DFT results

According to MACE-MPA-0 (machine-learned potential), Ge1 Hf1 Ni6 [P-6m2] has a cell volume per atom of 12.2 A^3/atom.